Task: estimate the hybrid DFT (HSE06) result for the La-Ru-Zn compound LaRuZn4 [F-43m].
Answer: ΔEf -0.21 eV per atom

Task: estimate the SevenNet-0 (machine-learned potential) result for RbOsOBr4 [C2/m] (remark: doubtful: it includes the strain energy of another functional's geometry).
Answer: ΔEf -0.97 eV per atom

Task: estimate the DFT (LDA) result for the vanadium tin selenide VSn3Se8 [P-3m1] (remark: doubtful: it includes the strain energy of another functional's geometry).
Answer: ΔEf -0.35 eV per atom

Task: estimate the PET-OMat-S (machine-learned potential) result for the cesium lithium vanadium iodide Cs2LiVI6 [P-3m1].
Answer: ΔEf -1.20 eV per atom